DFT results

Dy2O2Te (I4/mmm) | r2SCAN with spin–orbit coupling | S (undoped, 900 K): 488 μV K⁻¹
InGaSeS (P-3m1) | r2SCAN and r2SCAN+rVV10 | largest ω_LO among the polar modes: 302 cm-1
Al2Se3 (Cc), at 600 K | DFT-r2SCAN | median free path of the heat carriers: 40 nm | median group velocity of heat-carrying phonons: 2.1 km/s | median relaxation time τ of the heat carriers: 18 ps
Zr3CuO (Cmcm) | DFT-r2SCAN | plasma frequency along the a axis: 4.2 eV | Drude plasma frequency along b: 2.2 eV | ω_p (E ∥ c): 2.3 eV